Ca1 Ga3 (space group P63/mmc, hexagonal)
functional: r2SCAN meta-GGA
absorption cross section per unit volume of a small sphere in water from 400 to 700 nm: 13 μm²/μm³
absorption cross section per unit volume of a small sphere in water from 700 to 1350 nm: 4.3 μm²/μm³

Ag1 Al2 Cu3 (space group C2/c, monoclinic)
functional: r2SCAN meta-GGA
absorption cross section per unit volume of a small sphere in water from 400 to 700 nm: 17 μm²/μm³
absorption cross section per unit volume of a small sphere in water from 700 to 1350 nm: 3.8 μm²/μm³

Al1 Ir1 Ti2 (space group F-43m, cubic)
functional: r2SCAN meta-GGA
absorption cross section per unit volume of a small sphere in water from 400 to 700 nm: 9.4 μm²/μm³
absorption cross section per unit volume of a small sphere in water from 700 to 1350 nm: 1.3 μm²/μm³

Al2 Ba2 Zn15 (space group R-3m, rhombohedral)
functional: r2SCAN meta-GGA
absorption cross section per unit volume of a small sphere in water from 400 to 700 nm: 8.2 μm²/μm³
absorption cross section per unit volume of a small sphere in water from 700 to 1350 nm: 2.7 μm²/μm³